Computed values

formula; case; functional; remark; transition level above valence band of amorphous HfO2 (+2/0) [eV]
single oxygen vacancy with 2 extra H near the amorphous HfO2/amorphous SiO2 heterointerface (model 2); within non-crystalline HfO2, 0.3 Å from interface no. 1; TASK; "one site in one model; includes a wider rearrangement of the stack; its depth differs with its charge; the same calculation in HSE06 missed its lab check"; 2.75